DFT results

DSH run on ilmenite SnCdO₃ (R3̄) finished: calculated widest gap in the density of states around E_F = 3.839 eV, calculated gap between the highest occupied and lowest unoccupied levels = 3.839 eV [observed: band gap = 3.07 eV (ilmenite)]
PBEsol run on monoclinic BaN₆ (P2₁/m) finished: mean atomic volume = 16 Å3/atom
LDA run on (010)-oriented monoclinic SnPb₃S₄ surface (P2₁/m), film thickness 10.3 Å finished: electron affinity χ = 3.9 eV
rVV10 run on UPTe (I4/mmm), (100) surface, 4.0 Å film finished: magnetic moment per atom = 0.8 μB per atom
HSE06 run on monoclinic Nb₂Ta₆CN₃ (P2/m), neutral V_Ta (site 3 of 3), vs. pure elements, 24 atoms/cell (remark: doubtful: it includes the strain energy of another functional's geometry) finished: defect formation energy = 2.9 eV
HSE06 run on Mg2Zn2Al (P4/mbm) (remark: doubtful: it includes the strain energy of another functional's geometry) finished: E_f = 0.0 eV atom⁻¹
optB88-vdW run on (100)-oriented tetragonal Ga₂AgPt₂ surface (P4/mbm), film thickness 11.1 Å finished: work function φ = 5.1 eV
PBEsol run on tetragonal Al₄IrYSi₂ (P4/mmm), Ag_Ir, 1 out of 4 finished: substitution energy = 3.1 eV
HSE06 run on orthorhombic Ga₄NAs₃ (Amm2), Si_Ga (next to 2 N), 1 out of 16 finished: density of states within about 0.4 eV of the Fermi energy = 0.079 states/eV per atom
rev-vdW-DF2 run on rhombohedral ordered W₀.₅Mo₀.₅S₁.₅Te₀.₅ (R3m), neutral Moᵢ, vs. pure elements, 24 atoms/cell (remark: doubtful: it includes the strain energy of another functional's geometry) finished: defect formation energy = 3.3 eV
HSE06 run on Ti5Au2Al (I4/mmm), neutral Al-on-Ti antisite (next to 2 Al, 4 Au and 6 Ti), 32-atom cell, from the pure elements (remark: doubtful: it includes the strain energy of another functional's geometry) finished: defect formation energy = -0.2 eV
HSE06 run on (001)-oriented beta-OsP₄ surface, film thickness 11.7 Å finished: ionization potential = 5.4 eV